First-principles data

## monoclinic Pt6Ni2Al(100) surface (C2/m), t_film = 8.1 Å
HSE06 results
remark: doubtful: it includes the strain energy of another functional's geometry
specific surface energy: 1.99 J m⁻²

## Nb2RuSi2 (C2/m)
TM results
theoretical energy separation between the highest filled and lowest empty states: 0.000 eV

## Ta3NbC4 (R-3m)
PBEsol results
B_0: 339 GPa

## triclinic Y2Sc2Ag7Hg (P1)
PBEsol results
electronic density of states near the Fermi level (within about 0.4 eV): 0.374 states/eV per atom

## Yb2Si2O7, thin (110)-oriented layer, ~11 Å thick
rMS-RPBEl results
remark: 4f levels left out
ionization potential: 6.39 eV

## orthorhombic CaMg2AsP (Cmmm)
TPSS results
remark: doubtful
conduction-band effective mass: 0.28 m_0

## cubic BaZn3P3 (Pm-3n), neutral phosphorus-on-zinc antisite (PZn), 28-atom supercell
HSE06 results
electronic density of states near the Fermi level (within about 0.4 eV): 0.087 states/eV per atom

## KNa2PO3S (Cm), neutral Na-on-K antisite, 32-atom cell
HSE12 results
theoretical largest eigenvalue gap in the neighborhood of the Fermi level: 5.551 eV
theoretical energy separation between the highest filled and lowest empty states: 5.551 eV

## monoclinic Ca4H6BrCl (C2/m)
RPA@r²SCAN results
ΔE_mix vs. P-3m1 Ca2H3Br and P-3m1 Ca2H3Cl: -2.917 meV/atom

## triclinic LaAu10Ag2 (P-1), nickel substitutional on gold (NiAu) (site 5 of 6), 1 in every 20 substituted
MACE-MPA-0 (machine-learned potential) results
ΔE_sub: 0.76 eV

## ZrTaC2, (010) film, about 9 Å thick, with Mo for the outermost Ta
r2SCAN results
WF: 3.47 eV

## triclinic Ru2OsP12 (P1)
r2SCAN results
median of the optical transition energies: 4.422 eV
ΔE_mix vs. P-1 OsP4 and P-1 RuP4: 0.680 meV/atom

## tetragonal VMn5Ga4(110) surface (P4/mmm), t_film = 8.0 Å
WC results
remark: doubtful
magnetization M: 1.13 μB per atom

## tetragonal Al2GeTe(110) surface (I-42d), t_film = 19.0 Å
PBEsol+D3 results
electron affinity (EA): 4.29 eV

## monoclinic NbOBr2 (C2)
rVV10 results
theoretical minimum vertical band gap: 0.921 eV

## HfZrSSe3 (Cm), sheet, 2 layers
r²SCAN+D3(BJ) results
remark: doubtful
electron affinity (EA): 5.23 eV